First-principles data

We ran r²SCAN on the (100) facet of CaIrB (C2/m, monoclinic) (10.5-Å-thick slab) and found that its mean nearest-neighbour distance is 2.293 Å, its separation of the film's two opposite outermost atomic planes is 9.030 Å and its separation of the closest pair of atoms is 1.950 Å. When a (100)-oriented surface of ErCu2Si2 (I4/mmm, #139) (5.9 Å thick layer) is calculated with PBEsol, the mean nearest-neighbour distance is 2.449 Å, the separation of the film's two opposite outermost atomic planes is 4.243 Å and the separation of the closest pair of atoms is 2.304 Å. We ran r²SCAN on the (010) facet of YPtAg (Cmcm, orthorhombic) (9.5-Å-thick slab) and found that its mean nearest-neighbour distance is 2.781 Å, its separation of the film's two opposite outermost atomic planes is 7.909 Å and its separation of the closest pair of atoms is 2.734 Å. We ran r²SCAN on the (110) facet of TiIrCoAl (P4mm, tetragonal) (6.4-Å-thick slab) and found that its mean nearest-neighbour distance is 2.493 Å, its separation of the film's two opposite outermost atomic planes is 4.483 Å and its separation of the closest pair of atoms is 2.371 Å. When the (100) facet of Zr$_6$B$_2$CS$_3$ (C2/m, monoclinic) (22.5-Å-thick slab) is calculated with r²SCAN, the mean nearest-neighbour distance is 2.420 Å, the separation of the film's two opposite outermost atomic planes is 20.68 Å and the separation of the closest pair of atoms is 2.255 Å. We ran HSE06 on the (100) facet of In$_3$GaAl$_2$N$_6$ (C2, monoclinic) (5.0-Å-thick slab) and found that its mean nearest-neighbour distance is 1.888 Å, its separation of the film's two opposite outermost atomic planes is 3.469 Å and its separation of the closest pair of atoms is 1.793 Å. We ran r²SCAN on the (100) facet of YRh$_2$GaSi (P4/nmm, tetragonal) (4.1-Å-thick slab) and found that its mean nearest-neighbour distance is 2.472 Å, its separation of the film's two opposite outermost atomic planes is 2.332 Å and its separation of the closest pair of atoms is 2.311 Å. When the (001) surface of Ti2NbPd8 (C2/m) (6.0 Å film) is calculated with r²SCAN, the mean nearest-neighbour distance is 2.609 Å, the separation of the film's two opposite outermost atomic planes is 5.187 Å and the separation of the closest pair of atoms is 2.551 Å. We ran PBEsol on the (100) surface of VGeSb (P4/nmm) (7.2 Å film) and found that its mean nearest-neighbour distance is 2.607 Å, its separation of the film's two opposite outermost atomic planes is 5.559 Å and its separation of the closest pair of atoms is 2.500 Å. When the (11-20) surface of Mg2Ti4CN (P-3m1) (6.1 Å film) is calculated with r²SCAN, the mean nearest-neighbour distance is 2.243 Å, the separation of the film's two opposite outermost atomic planes is 4.491 Å and the separation of the closest pair of atoms is 1.913 Å. When the (101) facet of TlAlPo$_2$ (I4/mcm, tetragonal) (10.7-Å-thick slab) is calculated with HSE06, the mean nearest-neighbour distance is 2.842 Å, the separation of the film's two opposite outermost atomic planes is 9.602 Å and the separation of the closest pair of atoms is 2.564 Å. We ran r²SCAN on the (100) surface of Pt5Cu4 (I4/mmm) (4.0 Å film) and found that its mean nearest-neighbour distance is 2.544 Å, its separation of the film's two opposite outermost atomic planes is 2.672 Å and its separation of the closest pair of atoms is 2.435 Å.